Calculated properties

We ran r2SCAN on hexagonal TiTa2B6 (titanium tantalum boride) [P6/mmm] and found that its shear modulus is 243 GPa and its Young's modulus is 574 GPa.
We ran r2SCAN on triclinic Ti4AlGeSi6 [P-1] and found that its shear modulus is 106 GPa and its Young's modulus is 253 GPa.
When tetragonal Sc-Ti-Al compound Sc2Ti5Al13 [P4/mmm] is calculated with r2SCAN, the shear modulus is 68 GPa and the Young's modulus is 167 GPa.
We ran PBEsol on orthorhombic Ba-Mg-Ir compound Ba3Mg2Ir4 [Amm2] and found that its shear modulus is 23 GPa and its Young's modulus is 62 GPa.
When monoclinic BaSr4O5 (barium strontium oxide) [C2/m] is calculated with r2SCAN+rVV10, the shear modulus is 54 GPa and the Young's modulus is 136 GPa.
We ran r2SCAN on Tm2BeO4 [Pnma] and found that its shear modulus is 71 GPa and its Young's modulus is 180 GPa.
We ran r2SCAN on monoclinic CrZr2VN4 (chromium zirconium vanadium nitride) [Cm] and found that its shear modulus is 166 GPa and its Young's modulus is 406 GPa.
We ran r2SCAN on monoclinic Mo3Co2Si3 (molybdenum cobalt silicide) [Pm] and found that its shear modulus is 137 GPa and its Young's modulus is 350 GPa.
When tetragonal Al2TeS4 [I4/m] is calculated with r2SCAN, the shear modulus is 23 GPa and the Young's modulus is 52 GPa.
We ran r2SCAN on tetragonal CuAlSi2P4 [I-4] and found that its shear modulus is 62 GPa and its Young's modulus is 156 GPa.
When hexagonal Ti5C4As [P63/mmc] is calculated with r2SCAN, the shear modulus is 127 GPa and the Young's modulus is 320 GPa.
When K3AgSe [Pnma] is calculated with r2SCAN+rVV10, the shear modulus is 4 GPa and the Young's modulus is 10 GPa.
When hexagonal Tl2MgRh3O8 (thallium magnesium rhodium oxide) [P63/mmc] is calculated with r2SCAN, the shear modulus is 35 GPa and the Young's modulus is 90 GPa.
When HfTa2C3 [Cmcm] is calculated with r2SCAN, the shear modulus is 209 GPa and the Young's modulus is 510 GPa.
We ran r2SCAN on hexagonal Hf2N2Te [P63/mmc] and found that its shear modulus is 69.2 GPa and its Young's modulus is 180 GPa.
We ran PBEsol on Sr4Ga6O13 [I-43m] and found that its shear modulus is 21 GPa and its Young's modulus is 58 GPa.